Relaxed structures from a DFT study of B on C's site next to Si on C's site in SiC (P63mc); 4H polytype, on the C site with 4 Si at 1.89 Å

They can include metastable forms, forms that only their symmetry keeps from distorting, and reference structures, such as a clean host or a free molecule. Many lattices were held, and may come from another functional. Learned potentials proposed many of the starting structures, and made any amorphous part.

A supercell with the defect (1 B, 78 C and 81 Si atoms, charge -1), relaxed in r2SCAN:
160
Lattice="-6.1558 10.6622 0 7.6948 -2.6655 -10.0772 -12.3116 -5.3311 0" pbc="T T T"
Si -6.156 -5.331 -10.074
Si -3.079 -5.337 -10.075
Si -7.694 -2.661 -10.073
Si -4.613 -2.665 -10.075
Si -6.163 0.002 -10.066
Si -7.694 2.663 -10.071
Si 1.538 7.987 -10.072
C -6.147 -5.333 -8.187
C -3.079 -5.335 -8.189
C -7.594 -2.687 -8.182
C -4.582 -2.667 -8.189
C -1.544 -2.693 -8.194
C 1.543 -2.658 -8.19
C 4.609 -2.66 -8.194
C -0.041 -0.076 -8.194
B -9.196 0.045 -8.187
C -6.126 -0.001 -8.181
C -3.075 -0.005 -8.189
C 3.11 -0.049 -8.189
C -10.789 2.691 -8.187
C -7.676 2.719 -8.188
C -4.647 2.668 -8.191
C -1.618 2.664 -8.194
Si 1.532 2.687 -8.201
C -3.094 5.331 -8.19
C -6.151 5.35 -8.194
C -0.078 5.395 -8.19
Si -4.62 -6.221 -7.563
Si -6.102 -3.561 -7.557
Si -3.07 -3.568 -7.563
Si 0.007 -3.548 -7.566
Si -4.608 -0.889 -7.559
Si -1.56 -0.933 -7.565
Si 1.541 -0.884 -7.555
Si 4.631 -0.912 -7.56
Si -9.216 1.827 -7.556
Si -6.177 1.777 -7.562
Si -3.126 1.777 -7.565
Si -4.628 4.445 -7.566
Si -1.556 4.446 -7.556
Si -7.684 4.462 -7.565
Si -3.08 7.11 -7.565
Si -0.021 7.137 -7.563
Si -7.671 -0.901 -7.536
Si -0.203 1.651 -7.485
Si 3.286 1.676 -7.473
Si 1.498 4.695 -7.44
C -7.693 -6.223 -5.661
C -6.142 -3.557 -5.657
C -3.077 -3.557 -5.669
C -4.614 -0.89 -5.661
C -1.545 -0.894 -5.67
C 1.539 -0.875 -5.662
C -12.316 1.781 -5.66
C -6.164 1.776 -5.664
C -3.089 1.775 -5.668
C -10.777 4.442 -5.668
C -4.62 4.443 -5.673
C -1.538 4.438 -5.661
C -7.694 4.451 -5.671
C -6.153 7.114 -5.674
C -3.078 7.11 -5.671
C -9.193 -3.569 -5.599
C -10.792 -0.85 -5.566
C -7.68 -0.9 -5.624
C -9.235 1.803 -5.644
C -0.042 1.754 -5.609
Si -1.541 -2.666 -5.054
Si -4.623 2.663 -5.052
Si -9.24 5.327 -5.053
Si -6.157 5.335 -5.054
Si -3.074 5.328 -5.055
Si -4.615 8.007 -5.054
Si -9.225 -5.338 -5.015
Si -6.153 -5.333 -5.038
Si -7.67 -2.663 -5.003
Si -4.611 -2.666 -5.038
Si -12.326 0.013 -5.001
Si -9.224 0.017 -5.027
Si -6.154 -0.002 -5.032
Si -3.079 -0.001 -5.042
Si -0.01 -0.012 -5.019
Si -10.772 2.669 -5.035
Si -7.702 2.672 -5.045
Si -1.558 2.666 -5.018
Si 1.535 2.669 -5.049
Si -1.538 7.996 -5.038
C -4.615 -2.665 -3.15
C -3.075 0.001 -3.153
C -13.851 2.664 -3.153
C -7.701 2.662 -3.163
C -4.609 2.662 -3.17
C -9.248 5.325 -3.172
C -6.159 5.331 -3.169
C -3.066 5.326 -3.178
C -7.7 8.004 -3.178
C -4.615 8.008 -3.176
C -9.233 -5.334 -3.139
C -10.774 -2.671 -3.149
C -7.684 -2.665 -3.125
C -12.323 0.007 -3.122
C -9.226 0.004 -3.134
C -6.148 0.004 -3.143
C -0.002 -0.006 -3.143
C -10.778 2.666 -3.144
C -1.546 2.668 -3.136
C -12.316 5.329 -3.149
Si -6.156 3.53 -2.562
Si -7.72 6.233 -2.568
Si -4.592 6.228 -2.577
Si -10.773 -4.446 -2.513
Si -7.695 -4.444 -2.509
Si -12.311 -1.778 -2.513
Si -9.233 -1.778 -2.517
Si -6.149 -1.773 -2.509
Si -3.077 -1.776 -2.523
Si -13.855 0.892 -2.508
Si -10.77 0.889 -2.513
Si -7.691 0.888 -2.516
Si -4.612 0.891 -2.521
Si -1.538 0.888 -2.513
Si -15.384 3.555 -2.519
Si -12.315 3.552 -2.514
Si -9.235 3.552 -2.526
Si -3.081 3.559 -2.52
Si -10.777 6.218 -2.522
Si -6.161 8.881 -2.528
C -6.156 3.513 -0.69
C -7.736 6.242 -0.697
C -4.575 6.228 -0.724
C -6.17 8.887 -0.653
C -10.774 -4.447 -0.621
C -12.31 -1.778 -0.62
C -9.236 -1.781 -0.624
C -6.152 -1.772 -0.62
C -13.848 0.891 -0.617
C -10.769 0.889 -0.621
C -7.694 0.885 -0.624
C -4.612 0.892 -0.628
C -1.539 0.889 -0.623
C -15.375 3.562 -0.646
C -12.312 3.553 -0.621
C -9.233 3.554 -0.629
C -3.077 3.557 -0.625
C -13.851 6.223 -0.622
C -10.78 6.219 -0.628
C -9.238 8.888 -0.631
Si -6.15 5.339 -0.274
Si -7.693 -2.663 -0.001
Si -9.234 -0.006 -0.002
Si -6.151 0.005 0
Si -3.078 0.001 -0.002
Si -10.774 2.666 0.001
Si -7.698 2.661 -0.007
Si -4.612 2.668 -0.004
Si -12.32 5.33 0.001
Si -9.24 5.331 -0.008
Si -10.773 7.997 0
Si -7.695 8.004 -0.003
Si -4.617 7.997 -0.023
